When Mo solute at the (11-22)[1-100] symmetrical tilt grain boundary in hcp Ru (one solute atom per 0.95 nm²) is calculated with DFT (r2SCAN) (remark: not checked against measurements; the host has moments that may be an artifact), the ΔE_seg,FS from substitutional bulk Ru, solute in as-cleaved position, negative if bound is 0.05 eV.